First-principles data

SiH2I2 adsorbed on amorphous Al2O3 with 7.2 F per nm² (molecular adsorption, coverage 0.90 nm⁻²) was studied in r2SCAN+rVV10 (remark: one small patch, and a learned potential made the glass; the surface is metastable, as it has a lower form), where its shortest bond from adsorbate I to surface Al equals 2.96 Å, its largest change in I–Si bond distance upon adsorption equals 0.060 Å and its largest change in Si–H bond distance upon adsorption equals -0.006 Å.